Relaxed structures from a DFT study of the reaction O-InCl2* + H2O → O-InCl(OH)* + HCl (co-reactant's ligand exchange; following O-H* + InCl3 → O-InCl2* + HCl; the grafted In is bonded to one O and one OH of the surface) on hydroxylated wurtzite ZnO(0001), with 5.6 bridging OH per nm²

They can include metastable forms and reference structures, such as a clean host or a free molecule. Learned potentials proposed many of the starting structures, and made any amorphous part.

A slab (Cl2H13InO55Zn48), relaxed in r2SCAN+rVV10 with the first 54 atoms held:
119
Lattice="11.174 0 0 -5.587 9.677 0 0 0 27.5" pbc="T T F"
H 0.863 1.576 6
H 6.45 1.576 6
H 0.863 4.802 6
H 6.45 4.802 6
H 0.863 8.027 6
H 6.45 8.027 6
O 0.86 1.577 6.964
O 6.447 1.577 6.964
O 3.672 3.197 6.997
O 9.259 3.197 6.997
O 0.86 4.803 6.964
O 6.447 4.803 6.964
O -1.915 6.423 6.997
O 3.672 6.423 6.997
O 0.86 8.028 6.964
O 6.447 8.029 6.964
O -1.915 9.648 6.997
O 3.672 9.648 6.997
Zn 4.475 1.585 7.592
Zn 10.062 1.585 7.592
Zn 1.898 3.19 7.626
Zn 7.486 3.19 7.626
Zn -1.112 4.81 7.592
Zn 4.475 4.81 7.592
Zn -3.688 6.416 7.626
Zn 1.898 6.416 7.626
Zn -1.112 8.036 7.592
Zn 4.475 8.036 7.592
Zn -3.688 9.642 7.626
Zn 1.898 9.642 7.626
O 4.606 1.587 9.586
O 10.193 1.587 9.586
O 1.752 3.179 9.559
O 7.339 3.179 9.559
O -0.981 4.812 9.586
O 4.606 4.812 9.586
O 1.752 6.405 9.559
O 7.339 6.405 9.559
O -0.981 8.038 9.586
O 4.606 8.038 9.586
O -3.836 9.63 9.559
O 1.752 9.63 9.559
Zn 3.638 3.2 10.166
Zn 9.225 3.2 10.166
Zn -1.949 6.425 10.166
Zn 3.638 6.425 10.166
Zn -1.949 9.651 10.166
Zn 3.638 9.651 10.166
Zn 0.864 1.565 10.272
Zn 6.451 1.565 10.272
Zn 0.864 4.791 10.272
Zn 6.451 4.79 10.272
Zn 0.864 8.016 10.272
Zn 6.451 8.016 10.272
O 3.626 3.198 12.131
O 9.212 3.232 12.125
O 3.606 6.382 12.143
O -1.985 6.461 12.144
O -2.001 9.595 12.124
O 3.579 9.67 12.124
O 0.889 1.57 12.21
O 6.474 1.579 12.215
O 0.882 4.767 12.24
O 6.458 4.802 12.235
O 6.417 8.046 12.198
O 0.884 8.016 12.264
Zn 4.543 1.544 12.66
Zn 10.158 1.595 12.684
Zn -1.03 4.851 12.727
Zn 4.522 8.038 12.696
Zn 4.562 4.789 12.799
Zn -1.022 8.047 12.828
Zn 1.825 3.146 12.924
Zn 7.4 3.185 12.876
Zn 1.799 6.378 12.918
Zn 7.351 6.459 12.868
Zn -3.814 9.626 12.93
Zn 1.785 9.656 12.93
O 4.543 1.441 14.558
O 10.126 1.653 14.604
O 4.389 8.065 14.607
O -1.045 4.947 14.675
O 4.59 4.752 14.771
O 7.267 6.526 14.837
O -0.97 8.039 14.801
O 1.896 3.083 14.913
O 7.453 3.186 14.873
O 1.797 6.296 14.944
O -3.886 9.595 14.879
O 7.356 0.036 14.96
Zn 9.284 0.055 15.341
Zn -1.818 3.271 15.337
Zn 6.475 4.823 15.346
Zn 6.291 1.649 15.441
Zn 3.803 3.053 15.416
Zn 0.779 4.651 15.405
Zn 3.722 6.402 15.412
Zn -2.019 6.49 15.375
Zn 0.876 8.002 15.41
Zn -2.003 9.649 15.462
Zn 0.705 1.545 15.563
Zn 6.151 8.078 15.568
O 10.819 0.095 16.697
O -0.209 3.319 16.652
O 5.168 2.574 16.871
O 5.011 6.794 16.917
O 3.859 0.24 17.323
H 4.741 1.798 17.315
O -2.042 6.596 17.339
O 6.521 4.751 17.382
H 5.999 3.908 17.495
H 5.88 5.511 17.486
H -0.286 3.464 17.599
H 4.632 7.36 17.597
H 10.736 0.185 17.651
H -2.717 6.063 17.779
Cl 1.119 7.841 17.75
In -1.31 8.294 18.349
Cl -1.572 7.855 20.618

A slab (Cl2H11InO54Zn48), relaxed in r2SCAN+rVV10 with the first 54 atoms held:
116
Lattice="11.174 0 0 -5.587 9.677 0 0 0 27.5" pbc="T T F"
H 0.863 1.576 6
H 6.45 1.576 6
H 0.863 4.802 6
H 6.45 4.802 6
H 0.863 8.027 6
H 6.45 8.027 6
O 0.86 1.577 6.964
O 6.447 1.577 6.964
O 3.672 3.197 6.997
O 9.259 3.197 6.997
O 0.86 4.803 6.964
O 6.447 4.803 6.964
O -1.915 6.423 6.997
O 3.672 6.423 6.997
O 0.86 8.028 6.964
O 6.447 8.029 6.964
O -1.915 9.648 6.997
O 3.672 9.648 6.997
Zn 4.475 1.585 7.592
Zn 10.062 1.585 7.592
Zn 1.898 3.19 7.626
Zn 7.486 3.19 7.626
Zn -1.112 4.81 7.592
Zn 4.475 4.81 7.592
Zn -3.688 6.416 7.626
Zn 1.898 6.416 7.626
Zn -1.112 8.036 7.592
Zn 4.475 8.036 7.592
Zn -3.688 9.642 7.626
Zn 1.898 9.642 7.626
O 4.606 1.587 9.586
O 10.193 1.587 9.586
O 1.752 3.179 9.559
O 7.339 3.179 9.559
O -0.981 4.812 9.586
O 4.606 4.812 9.586
O 1.752 6.405 9.559
O 7.339 6.405 9.559
O -0.981 8.038 9.586
O 4.606 8.038 9.586
O -3.836 9.63 9.559
O 1.752 9.63 9.559
Zn 3.638 3.2 10.166
Zn 9.225 3.2 10.166
Zn -1.949 6.425 10.166
Zn 3.638 6.425 10.166
Zn -1.949 9.651 10.166
Zn 3.638 9.651 10.166
Zn 0.864 1.565 10.272
Zn 6.451 1.565 10.272
Zn 0.864 4.791 10.272
Zn 6.451 4.79 10.272
Zn 0.864 8.016 10.272
Zn 6.451 8.016 10.272
O 3.61 3.168 12.113
O 9.193 3.225 12.141
O 3.594 6.392 12.137
O -1.966 6.457 12.142
O -1.996 9.59 12.122
O 3.586 9.655 12.134
O 0.87 1.565 12.212
O 6.491 1.61 12.223
O 0.886 4.767 12.24
O 6.459 4.81 12.221
O 6.418 8.042 12.203
O 0.889 8.028 12.268
Zn 4.557 1.538 12.658
Zn 10.143 1.592 12.703
Zn -1.027 4.839 12.723
Zn 4.552 4.775 12.72
Zn 4.527 8.028 12.718
Zn -1.017 8.048 12.835
Zn 7.372 -0.001 12.933
Zn 1.819 3.136 12.918
Zn 7.386 3.225 12.937
Zn 1.79 6.383 12.919
Zn 7.365 6.451 12.856
Zn -3.809 9.628 12.921
O 4.571 1.42 14.55
O 10.094 1.627 14.634
O 4.412 8.004 14.647
O 4.525 4.691 14.656
O -1.021 4.914 14.674
O 7.323 6.506 14.811
O -0.952 8.033 14.81
O 1.878 3.059 14.903
O -3.864 9.603 14.869
O 7.367 0.072 14.963
O 7.411 3.32 14.962
O 1.789 6.297 14.954
Zn -1.839 3.263 15.343
Zn 9.292 0 15.364
Zn 3.784 3.023 15.393
Zn 0.789 4.628 15.397
Zn 6.313 4.92 15.442
Zn 3.723 6.328 15.359
Zn -1.986 6.464 15.359
Zn 0.895 8.026 15.408
Zn 6.299 1.7 15.465
Zn 6.214 8.05 15.547
Zn -1.982 9.652 15.462
Zn 0.694 1.521 15.566
O -0.211 3.279 16.659
O 5.342 6.336 16.659
O 5.279 9.65 16.683
O 5.193 2.721 16.803
O 3.898 0.28 17.319
H 4.802 2 17.339
O -1.924 6.646 17.326
H -0.243 3.36 17.617
H 5.25 6.237 17.611
H 5.186 9.635 17.639
Cl 1.244 7.952 17.746
H -2.258 5.966 17.917
In -1.193 8.356 18.328
Cl -1.464 7.756 20.567

A slab (ClH12InO55Zn48), relaxed in r2SCAN+rVV10 with the first 54 atoms held:
117
Lattice="11.174 0 0 -5.587 9.677 0 0 0 27.5" pbc="T T F"
H 0.863 1.576 6
H 6.45 1.576 6
H 0.863 4.802 6
H 6.45 4.801 6
H 0.863 8.027 6
H 6.45 8.027 6
O 0.86 1.577 6.964
O 6.447 1.577 6.964
O 3.672 3.197 6.997
O 9.259 3.197 6.997
O 0.86 4.803 6.964
O 6.447 4.803 6.964
O -1.915 6.423 6.997
O 3.672 6.423 6.997
O 0.86 8.028 6.964
O 6.447 8.029 6.964
O -1.915 9.648 6.997
O 3.672 9.649 6.997
Zn 4.475 1.585 7.592
Zn 10.062 1.585 7.592
Zn 1.898 3.19 7.625
Zn 7.486 3.19 7.625
Zn -1.112 4.81 7.592
Zn 4.475 4.81 7.592
Zn -3.689 6.416 7.625
Zn 1.899 6.416 7.625
Zn -1.112 8.036 7.592
Zn 4.475 8.036 7.592
Zn -3.689 9.642 7.625
Zn 1.898 9.642 7.625
O 4.606 1.587 9.586
O 10.193 1.587 9.586
O 1.751 3.179 9.559
O 7.339 3.179 9.559
O -0.981 4.812 9.586
O 4.606 4.812 9.586
O 1.752 6.405 9.559
O 7.339 6.405 9.559
O -0.981 8.038 9.586
O 4.606 8.038 9.586
O -3.836 9.63 9.559
O 1.751 9.63 9.559
Zn 3.638 3.2 10.166
Zn 9.225 3.2 10.166
Zn -1.949 6.425 10.166
Zn 3.638 6.425 10.166
Zn -1.949 9.651 10.166
Zn 3.638 9.651 10.166
Zn 0.864 1.565 10.272
Zn 6.451 1.565 10.272
Zn 0.864 4.791 10.272
Zn 6.451 4.79 10.272
Zn 0.864 8.016 10.272
Zn 6.451 8.016 10.272
O 3.597 3.192 12.109
O 9.176 3.224 12.144
O 3.591 6.42 12.125
O -1.994 6.456 12.144
O -1.985 9.612 12.133
O 3.584 9.667 12.13
O 0.878 1.538 12.219
O 6.487 1.596 12.215
O 0.86 4.769 12.242
O 6.476 4.784 12.218
O 6.445 8.029 12.218
O 0.897 8.028 12.256
Zn 4.569 1.567 12.648
Zn 10.141 1.602 12.692
Zn -1.059 4.841 12.73
Zn 4.568 4.803 12.675
Zn 4.541 8.048 12.695
Zn -1.012 8.037 12.79
Zn 7.371 0.002 12.947
Zn 1.8 3.136 12.889
Zn 1.788 6.381 12.904
Zn 7.345 6.414 12.914
Zn 7.369 3.19 12.995
Zn -3.791 9.613 12.95
O 4.545 1.576 14.547
O 10.128 1.652 14.623
O 4.52 4.805 14.592
O 4.452 8.068 14.623
O -1.069 4.937 14.688
O -0.936 8.033 14.752
O 1.835 3.07 14.885
O 1.793 6.277 14.934
O 7.287 6.424 14.883
O -3.779 9.586 14.935
O 7.378 0.058 14.964
O 7.397 3.212 14.992
Zn 9.294 0.04 15.341
Zn 3.741 3.169 15.292
Zn -1.871 3.261 15.346
Zn 3.727 6.41 15.319
Zn 3.709 0.015 15.389
Zn 0.746 4.637 15.35
Zn -2.009 6.514 15.361
Zn 0.92 8.024 15.396
Zn 0.701 1.522 15.552
Zn 6.252 4.81 15.57
Zn 6.225 8.03 15.562
Zn 6.18 1.588 15.661
O 10.881 0.019 16.681
O -0.232 3.312 16.671
O 5.264 3.251 16.677
O 5.273 6.448 16.695
O 4.891 0.387 16.922
O -1.863 6.957 17.314
O 1.201 7.763 17.382
H 10.77 0.043 17.635
H 5.103 3.037 17.6
H -0.312 3.439 17.621
H 5.12 6.459 17.644
H 1.403 6.849 17.601
H -2.474 6.563 17.942
In -0.629 8.483 18.118
Cl -0.934 8.232 20.426

A slab (ClH12InO55Zn48), relaxed in r2SCAN+rVV10 with the first 54 atoms held:
117
Lattice="11.174 0 0 -5.587 9.677 0 0 0 27.5" pbc="T T F"
H 0.863 1.576 6
H 6.45 1.576 6
H 0.863 4.802 6
H 6.45 4.801 6
H 0.863 8.027 6
H 6.45 8.027 6
O 0.86 1.577 6.964
O 6.447 1.577 6.964
O 3.672 3.197 6.997
O 9.259 3.197 6.997
O 0.86 4.803 6.964
O 6.447 4.803 6.964
O -1.915 6.423 6.997
O 3.672 6.423 6.997
O 0.86 8.028 6.964
O 6.447 8.029 6.964
O -1.915 9.648 6.997
O 3.672 9.649 6.997
Zn 4.475 1.585 7.592
Zn 10.062 1.585 7.592
Zn 1.898 3.19 7.625
Zn 7.486 3.19 7.625
Zn -1.112 4.81 7.592
Zn 4.475 4.81 7.592
Zn -3.689 6.416 7.625
Zn 1.899 6.416 7.625
Zn -1.112 8.036 7.592
Zn 4.475 8.036 7.592
Zn -3.689 9.642 7.625
Zn 1.898 9.642 7.625
O 4.606 1.587 9.586
O 10.193 1.587 9.586
O 1.751 3.179 9.559
O 7.339 3.179 9.559
O -0.981 4.812 9.586
O 4.606 4.812 9.586
O 1.752 6.405 9.559
O 7.339 6.405 9.559
O -0.981 8.038 9.586
O 4.606 8.038 9.586
O -3.836 9.63 9.559
O 1.751 9.63 9.559
Zn 3.638 3.2 10.166
Zn 9.225 3.2 10.166
Zn -1.949 6.425 10.166
Zn 3.638 6.425 10.166
Zn -1.949 9.651 10.166
Zn 3.638 9.651 10.166
Zn 0.864 1.565 10.272
Zn 6.451 1.565 10.272
Zn 0.864 4.791 10.272
Zn 6.451 4.79 10.272
Zn 0.864 8.016 10.272
Zn 6.451 8.016 10.272
O 3.592 3.191 12.11
O 9.178 3.228 12.144
O 3.597 6.421 12.122
O -1.994 6.457 12.144
O -1.983 9.612 12.134
O 3.582 9.668 12.135
O 0.88 1.54 12.22
O 6.49 1.592 12.218
O 0.858 4.766 12.237
O 6.475 4.778 12.216
O 6.444 8.03 12.217
O 0.895 8.031 12.255
Zn 4.569 1.569 12.647
Zn 10.142 1.607 12.688
Zn -1.056 4.843 12.738
Zn 4.567 4.8 12.672
Zn 4.541 8.048 12.699
Zn -1.012 8.037 12.795
Zn 1.796 3.142 12.899
Zn 1.789 6.378 12.89
Zn 7.343 6.411 12.904
Zn -3.79 9.613 12.945
Zn 7.373 3.188 12.996
Zn 1.782 9.674 12.956
O 4.546 1.578 14.546
O 10.132 1.666 14.62
O 4.521 4.8 14.589
O 4.457 8.071 14.629
O -1.064 4.95 14.694
O -0.937 8.032 14.761
O 1.829 3.079 14.897
O 1.803 6.279 14.899
O 7.276 6.417 14.87
O -3.779 9.582 14.93
O 7.378 0.041 14.987
O 7.403 3.205 14.993
Zn 9.304 0.052 15.321
Zn 3.738 3.168 15.294
Zn 3.725 6.404 15.311
Zn 3.706 0.018 15.389
Zn -1.865 3.275 15.357
Zn 0.752 4.663 15.395
Zn -2.022 6.516 15.353
Zn 0.917 7.996 15.402
Zn 0.708 1.522 15.539
Zn 6.253 4.804 15.561
Zn 6.233 8.024 15.565
Zn 6.176 1.584 15.665
O 10.883 0.035 16.681
O 5.268 3.249 16.676
O -0.245 3.339 16.682
O 5.268 6.45 16.693
O 4.87 0.397 16.934
O -2.025 7.056 17.293
O 1.038 7.535 17.376
H 10.804 0.112 17.636
H 5.102 3.039 17.599
H -0.317 3.503 17.627
H 5.13 6.432 17.644
H 1.852 7.814 17.805
H -2.538 6.557 17.935
In -0.696 8.473 18.111
Cl -0.905 8.297 20.437

A slab (ClH12InO55Zn48), relaxed in r2SCAN+rVV10 with the first 54 atoms held:
117
Lattice="11.174 0 0 -5.587 9.677 0 0 0 27.5" pbc="T T F"
H 0.863 1.576 6
H 6.45 1.576 6
H 0.863 4.802 6
H 6.45 4.802 6
H 0.863 8.027 6
H 6.45 8.027 6
O 0.86 1.577 6.964
O 6.447 1.577 6.964
O 3.672 3.197 6.997
O 9.259 3.197 6.997
O 0.86 4.803 6.964
O 6.447 4.803 6.964
O -1.915 6.423 6.997
O 3.672 6.423 6.997
O 0.86 8.028 6.964
O 6.447 8.029 6.964
O -1.915 9.648 6.997
O 3.672 9.648 6.997
Zn 4.475 1.585 7.592
Zn 10.062 1.585 7.592
Zn 1.898 3.19 7.626
Zn 7.486 3.19 7.626
Zn -1.112 4.81 7.592
Zn 4.475 4.81 7.592
Zn -3.688 6.416 7.626
Zn 1.898 6.416 7.626
Zn -1.112 8.036 7.592
Zn 4.475 8.036 7.592
Zn -3.688 9.642 7.626
Zn 1.898 9.642 7.626
O 4.606 1.587 9.586
O 10.193 1.587 9.586
O 1.752 3.179 9.559
O 7.339 3.179 9.559
O -0.981 4.812 9.586
O 4.606 4.812 9.586
O 1.752 6.405 9.559
O 7.339 6.405 9.559
O -0.981 8.038 9.586
O 4.606 8.038 9.586
O -3.836 9.63 9.559
O 1.752 9.63 9.559
Zn 3.638 3.2 10.166
Zn 9.225 3.2 10.166
Zn -1.949 6.425 10.166
Zn 3.638 6.425 10.166
Zn -1.949 9.651 10.166
Zn 3.638 9.651 10.166
Zn 0.864 1.565 10.272
Zn 6.451 1.565 10.272
Zn 0.864 4.791 10.272
Zn 6.451 4.79 10.272
Zn 0.864 8.016 10.272
Zn 6.451 8.016 10.272
O 3.622 3.164 12.13
O 9.171 3.231 12.142
O 3.561 6.396 12.14
O -1.988 6.451 12.144
O -1.986 9.631 12.136
O 3.64 9.658 12.109
O 0.877 1.588 12.203
O 6.474 1.609 12.21
O 6.466 4.784 12.228
O 0.88 8.024 12.246
O 6.438 7.985 12.203
O 0.882 4.791 12.255
Zn 4.582 1.555 12.739
Zn 10.145 1.617 12.688
Zn -1.04 4.837 12.729
Zn 4.56 4.794 12.705
Zn 4.537 8.012 12.691
Zn -1.024 8.042 12.788
Zn -3.838 9.616 12.843
Zn 1.814 9.676 12.845
Zn 1.821 3.161 12.909
Zn 7.364 6.397 12.934
Zn 7.37 3.188 13.001
Zn 1.768 6.413 12.969
O 10.157 1.68 14.615
O 4.499 4.767 14.633
O 4.462 8 14.617
O 4.604 1.47 14.674
O -1.029 4.926 14.682
O 7.519 0.077 14.779
O -1.001 8.078 14.753
O -3.935 9.582 14.788
O 1.881 3.105 14.911
O 7.336 6.397 14.913
O 7.407 3.205 15
O 1.731 6.408 15.056
Zn 9.382 0.024 15.274
Zn -1.858 3.27 15.347
Zn -2.054 9.659 15.272
Zn 3.789 3.101 15.361
Zn 0.773 4.679 15.415
Zn 3.692 6.379 15.354
Zn -1.95 6.491 15.388
Zn 0.722 1.553 15.524
Zn 6.226 7.979 15.515
Zn 0.874 8.208 15.453
Zn 6.254 4.776 15.585
Zn 6.336 1.478 15.701
O 5.318 3.118 16.725
O -0.217 3.324 16.678
O 5.273 6.387 16.695
O 5.363 9.676 16.687
O 0.548 9.456 16.954
O 3.13 0.235 17.253
O -1.469 6.843 17.311
H -3.366 9.644 17.434
H 10.706 0.038 17.617
H -0.248 3.385 17.636
H 5.168 6.411 17.65
H 5.146 3.08 17.67
H -1.721 6.217 17.996
In -0.926 8.751 18.087
Cl -1.101 8.445 20.402

A slab (Cl2H11InO54Zn48), relaxed in r2SCAN+rVV10 with the first 54 atoms held:
116
Lattice="11.174 0 0 -5.587 9.677 0 0 0 32.5" pbc="T T F"
H 0.863 1.576 6
H 6.45 1.576 6
H 0.863 4.802 6
H 6.45 4.801 6
H 0.863 8.027 6
H 6.45 8.027 6
O 0.86 1.577 6.964
O 6.447 1.577 6.964
O 3.672 3.197 6.997
O 9.259 3.197 6.997
O 0.86 4.803 6.964
O 6.447 4.803 6.964
O -1.915 6.423 6.997
O 3.672 6.423 6.997
O 0.86 8.028 6.964
O 6.447 8.029 6.964
O -1.915 9.648 6.997
O 3.672 9.649 6.997
Zn 4.475 1.585 7.592
Zn 10.062 1.585 7.592
Zn 1.898 3.19 7.625
Zn 7.486 3.19 7.625
Zn -1.112 4.81 7.592
Zn 4.475 4.81 7.592
Zn -3.689 6.416 7.625
Zn 1.899 6.416 7.625
Zn -1.112 8.036 7.592
Zn 4.475 8.036 7.592
Zn -3.689 9.642 7.625
Zn 1.898 9.642 7.625
O 4.606 1.587 9.586
O 10.193 1.587 9.586
O 1.751 3.179 9.559
O 7.339 3.179 9.559
O -0.981 4.812 9.586
O 4.606 4.812 9.586
O 1.752 6.405 9.559
O 7.339 6.405 9.559
O -0.981 8.038 9.586
O 4.606 8.038 9.586
O -3.836 9.63 9.559
O 1.751 9.63 9.559
Zn 3.638 3.2 10.166
Zn 9.225 3.2 10.166
Zn -1.949 6.425 10.166
Zn 3.638 6.425 10.166
Zn -1.949 9.651 10.166
Zn 3.638 9.651 10.166
Zn 0.864 1.565 10.272
Zn 6.451 1.565 10.272
Zn 0.864 4.791 10.272
Zn 6.451 4.79 10.272
Zn 0.864 8.016 10.272
Zn 6.451 8.016 10.272
O 3.596 3.193 12.111
O 9.177 3.222 12.144
O 3.593 6.42 12.121
O -1.996 6.452 12.144
O -1.984 9.613 12.135
O 3.589 9.666 12.13
O 0.88 1.54 12.22
O 6.487 1.598 12.216
O 0.859 4.766 12.237
O 6.473 4.784 12.22
O 6.445 8.028 12.219
O 0.896 8.032 12.256
Zn 4.568 1.571 12.65
Zn 10.143 1.603 12.695
Zn -1.056 4.837 12.733
Zn 4.565 4.804 12.683
Zn 4.541 8.045 12.703
Zn -1.015 8.032 12.78
Zn 7.378 0.006 12.937
Zn 1.798 3.14 12.897
Zn 1.79 6.376 12.89
Zn 7.343 6.412 12.917
Zn -3.794 9.613 12.949
Zn 7.371 3.193 12.996
O 4.547 1.579 14.551
O 10.128 1.649 14.625
O 4.509 4.812 14.6
O 4.448 8.063 14.629
O -1.064 4.932 14.688
O -0.935 8.019 14.749
O 1.832 3.078 14.892
O 1.778 6.294 14.907
O 7.287 6.422 14.887
O -3.776 9.583 14.934
O 7.383 0.054 14.961
O 7.398 3.212 14.992
Zn 9.302 0.037 15.348
Zn 3.738 3.171 15.294
Zn 3.708 6.412 15.347
Zn 0.918 8.03 15.345
Zn 3.711 0.009 15.375
Zn -1.868 3.26 15.353
Zn 0.749 4.654 15.387
Zn -2.009 6.5 15.36
Zn 0.705 1.524 15.553
Zn 6.244 4.812 15.576
Zn 6.221 8.025 15.57
Zn 6.188 1.593 15.66
O 10.893 0.02 16.683
O 5.272 3.24 16.677
O -0.235 3.317 16.672
O 5.271 6.446 16.698
O 4.933 0.33 16.887
O -1.839 6.947 17.314
H 10.788 0.041 17.638
H 5.112 3.078 17.611
H -0.296 3.45 17.623
H 5.1 6.468 17.643
Cl 1.593 7.594 17.726
H -2.385 6.489 17.96
In -0.678 8.492 18.159
Cl -1.279 8.449 20.416

A slab (Cl2H13InO55Zn48), relaxed in r2SCAN+rVV10 with the first 54 atoms held:
119
Lattice="11.174 0 0 -5.587 9.677 0 0 0 32.5" pbc="T T F"
H 0.863 1.576 6
H 6.45 1.576 6
H 0.863 4.802 6
H 6.45 4.801 6
H 0.863 8.027 6
H 6.45 8.027 6
O 0.86 1.577 6.964
O 6.447 1.577 6.964
O 3.672 3.197 6.997
O 9.259 3.197 6.997
O 0.86 4.803 6.964
O 6.447 4.803 6.964
O -1.915 6.423 6.997
O 3.672 6.423 6.997
O 0.86 8.028 6.964
O 6.447 8.029 6.964
O -1.915 9.648 6.997
O 3.672 9.649 6.997
Zn 4.475 1.585 7.592
Zn 10.062 1.585 7.592
Zn 1.898 3.19 7.625
Zn 7.486 3.19 7.625
Zn -1.112 4.81 7.592
Zn 4.475 4.81 7.592
Zn -3.689 6.416 7.625
Zn 1.899 6.416 7.625
Zn -1.112 8.036 7.592
Zn 4.475 8.036 7.592
Zn -3.689 9.642 7.625
Zn 1.898 9.642 7.625
O 4.606 1.587 9.586
O 10.193 1.587 9.586
O 1.751 3.179 9.559
O 7.339 3.179 9.559
O -0.981 4.812 9.586
O 4.606 4.812 9.586
O 1.752 6.405 9.559
O 7.339 6.405 9.559
O -0.981 8.038 9.586
O 4.606 8.038 9.586
O -3.836 9.63 9.559
O 1.751 9.63 9.559
Zn 3.638 3.2 10.166
Zn 9.225 3.2 10.166
Zn -1.949 6.425 10.166
Zn 3.638 6.425 10.166
Zn -1.949 9.651 10.166
Zn 3.638 9.651 10.166
Zn 0.864 1.565 10.272
Zn 6.451 1.565 10.272
Zn 0.864 4.791 10.272
Zn 6.451 4.79 10.272
Zn 0.864 8.016 10.272
Zn 6.451 8.016 10.272
O 3.613 3.148 12.141
O 9.195 3.223 12.135
O -2.027 6.396 12.124
O 3.569 6.428 12.122
O -1.976 9.657 12.149
O 3.609 9.668 12.112
O 0.896 1.555 12.231
O 6.471 1.595 12.25
O 0.891 4.778 12.239
O 6.434 4.793 12.209
O 0.872 8.011 12.225
O 6.467 8.063 12.216
Zn 10.16 1.602 12.694
Zn -1.015 4.827 12.742
Zn 4.525 4.803 12.681
Zn -1.054 8.01 12.671
Zn 4.555 8.037 12.672
Zn 4.569 1.564 12.807
Zn 1.806 3.158 12.94
Zn 7.39 3.23 12.923
Zn 7.313 6.419 12.89
Zn 1.801 9.63 12.861
Zn 1.773 6.399 12.952
Zn -3.777 9.638 12.993
O 10.12 1.639 14.619
O 4.439 4.826 14.594
O -1.074 7.911 14.592
O 4.488 8.059 14.587
O -1.003 4.894 14.689
O 4.642 1.521 14.786
O 1.852 3.113 14.935
O 7.418 3.307 14.936
O 7.195 6.412 14.853
O 1.839 9.61 14.856
O 1.732 6.407 14.969
O -3.721 9.613 14.993
Zn 9.325 0.009 15.313
Zn -2.087 6.394 15.262
Zn 3.673 6.457 15.334
Zn 6.532 1.61 15.366
Zn 3.749 3.173 15.398
Zn -1.836 3.26 15.376
Zn 0.716 8.069 15.418
Zn -1.792 9.534 15.441
Zn 0.778 4.7 15.541
Zn 0.702 1.551 15.589
Zn 6.17 4.832 15.559
Zn 6.223 8.054 15.559
O 10.88 0.01 16.676
O -0.244 3.222 16.68
O 5.208 6.543 16.731
O 5.056 3.571 16.905
O -0.405 8.978 16.903
O -2.213 6.363 17.271
H 5.967 0.618 17.41
O 6.528 1.455 17.38
H 5.922 2.227 17.522
H 10.761 0.055 17.629
H -0.316 3.389 17.625
H 4.707 4.186 17.558
H -3.119 6.422 17.594
H 4.989 6.686 17.657
Cl 1.075 5.999 18.018
In -0.803 7.54 18.262
Cl -1.517 8.044 20.418

A slab (Cl2H13InO55Zn48), relaxed in r2SCAN+rVV10 with the first 54 atoms held:
119
Lattice="11.174 0 0 -5.587 9.677 0 0 0 32.5" pbc="T T F"
H 0.863 1.576 6
H 6.45 1.576 6
H 0.863 4.802 6
H 6.45 4.801 6
H 0.863 8.027 6
H 6.45 8.027 6
O 0.86 1.577 6.964
O 6.447 1.577 6.964
O 3.672 3.197 6.997
O 9.259 3.197 6.997
O 0.86 4.803 6.964
O 6.447 4.803 6.964
O -1.915 6.423 6.997
O 3.672 6.423 6.997
O 0.86 8.028 6.964
O 6.447 8.029 6.964
O -1.915 9.648 6.997
O 3.672 9.649 6.997
Zn 4.475 1.585 7.592
Zn 10.062 1.585 7.592
Zn 1.898 3.19 7.625
Zn 7.486 3.19 7.625
Zn -1.112 4.81 7.592
Zn 4.475 4.81 7.592
Zn -3.689 6.416 7.625
Zn 1.899 6.416 7.625
Zn -1.112 8.036 7.592
Zn 4.475 8.036 7.592
Zn -3.689 9.642 7.625
Zn 1.898 9.642 7.625
O 4.606 1.587 9.586
O 10.193 1.587 9.586
O 1.751 3.179 9.559
O 7.339 3.179 9.559
O -0.981 4.812 9.586
O 4.606 4.812 9.586
O 1.752 6.405 9.559
O 7.339 6.405 9.559
O -0.981 8.038 9.586
O 4.606 8.038 9.586
O -3.836 9.63 9.559
O 1.751 9.63 9.559
Zn 3.638 3.2 10.166
Zn 9.225 3.2 10.166
Zn -1.949 6.425 10.166
Zn 3.638 6.425 10.166
Zn -1.949 9.651 10.166
Zn 3.638 9.651 10.166
Zn 0.864 1.565 10.272
Zn 6.451 1.565 10.272
Zn 0.864 4.791 10.272
Zn 6.451 4.79 10.272
Zn 0.864 8.016 10.272
Zn 6.451 8.016 10.272
O 9.199 0.011 12.144
O 3.6 3.185 12.107
O 3.585 6.409 12.115
O -2.018 6.455 12.13
O -1.982 9.61 12.133
O 0.881 1.546 12.249
O 6.479 1.6 12.223
O 9.188 3.18 12.155
O 0.853 4.795 12.219
O 6.482 4.777 12.221
O 6.436 8.014 12.214
O 0.901 8.05 12.246
Zn 4.564 1.566 12.668
Zn -1.07 4.831 12.678
Zn 4.57 4.8 12.67
Zn 4.529 8.037 12.692
Zn 10.155 1.598 12.806
Zn -1.009 8.019 12.757
Zn 7.394 0.013 12.935
Zn 1.798 3.187 12.865
Zn 1.782 6.398 12.898
Zn 7.334 6.407 12.933
Zn -3.79 9.585 12.92
Zn 7.381 3.188 13.005
O 4.501 1.553 14.575
O 4.512 4.784 14.582
O -1.102 4.932 14.603
O 4.426 8.018 14.606
O -0.943 7.982 14.714
O 10.218 1.639 14.788
O 1.819 3.212 14.861
O 1.751 6.347 14.902
O 7.264 6.42 14.909
O -3.781 9.506 14.927
O 7.415 0.075 14.951
O 7.416 3.202 15.002
Zn 3.725 3.17 15.306
Zn 3.678 6.37 15.333
Zn -2.022 6.48 15.337
Zn 0.936 1.53 15.364
Zn -1.842 3.292 15.408
Zn 0.689 4.748 15.405
Zn 0.893 8.092 15.376
Zn -1.866 9.624 15.378
Zn 3.737 9.671 15.42
Zn 6.193 1.577 15.648
Zn 6.234 4.778 15.577
Zn 6.159 7.977 15.591
O 5.256 3.168 16.679
O 5.218 6.305 16.713
O 5.048 0.153 16.82
O -0.435 3.824 16.886
O 5.034 9.267 16.925
O -1.762 6.786 17.328
O 0.946 1.655 17.384
H 0.334 0.881 17.514
H 0.402 2.481 17.476
H -0.762 4.509 17.482
H 5.085 3.009 17.612
H 4.64 8.681 17.58
H 5.045 6.204 17.653
Cl 1.641 7.502 17.757
H -2.51 6.559 17.891
In -0.637 8.385 18.175
Cl -1.291 8.381 20.405
